Calculations on wurtzite ZnS (P6_3mc) with HSE06@PBE yield a calculated smallest direct gap of 3.465 eV. Experiment gives ZnS (P63mc) a band gap of 3.91 eV (2H, 2 K, gap at Gamma).
Calculations on the (11-20) surface of Mg2PCl (P3m1) (7.9 Å film) with DFT (PBEsol) yield a calculated smallest direct gap of 1.472 eV.